Calculated properties

isolated slab with 6 metal-atom layers built from bulk ferroelectric Pca21 ZrO$_{2}$ in the (001) orientation, polar axis c, 1×2 cell, with 2 × (OH⁻ added on the positive face and H⁺ added on the negative face), doped with 1 Ti for Zr per 53 Å² cell, dopants in the middle layers by PBEsol on r²SCAN+rVV10 geometries (remark: not checked against measurements) => solution energy with chemical potentials set by rutile TiO$_{2}$ and m-ZrO$_{2}$ 0.249 eV per Ti
freestanding (101)-oriented tetragonal Hf$_{0.5}$Zr$_{0.5}$O$_{2}$ (P42/nmc) thin film with a thickness of 6 cation layers, indexed on a 3.6 × 3.6 × 5.2 Å cell, Hf and Zr in alternate planes, bare, doped with 1 Ti for Hf per 45 Å² cell, dopants in the middle layers by r²SCAN on r²SCAN+rVV10 geometries (remark: not checked against measurements) => solution energy with chemical potentials set by rutile TiO$_{2}$ and m-HfO$_{2}$ 0.158 eV per Ti, absolute change in vacuum-level offset upon doping 0.02 eV
a free-standing (-111) film of 6 cation layers cut from monoclinic (P21/c) HfO2, bare, doped with 1 Ti for Hf per 44 Å² cell, dopants in the second cation layer by one-shot HSE06 on r²SCAN+rVV10 orbitals and geometries (remark: not checked against measurements) => solution energy with chemical potentials set by rutile TiO$_{2}$ and m-HfO$_{2}$ 0.407 eV per Ti